Computed values

N12 gives Na4Lu4SeS7 (R3m) (remark: doubtful: it includes the strain energy of another functional's geometry) an E_mix (ref. NaLuSe₂ and NaLuS₂, both R3̄m) of 4.446 meV/atom.